Computed values

Pb<sub>2</sub>ZrSrO<sub>7</sub> (#5) was studied in r2SCAN, where its density equals 7.598 g/cc, its mean nearest-neighbour (NN) spacing equals 2.133 Å, its cell parameter a equals 7.509 Å, its lattice constant b equals 7.589 Å, its cell length c equals 5.411 Å and its angle β between the conventional lattice vectors a and c equals 91.44 deg.

Al<sub>4</sub>NbZr (#216) was studied in PET-MAD-S 1.6 (machine-learned potential), where its enthalpy of formation equals -0.5 eV per atom.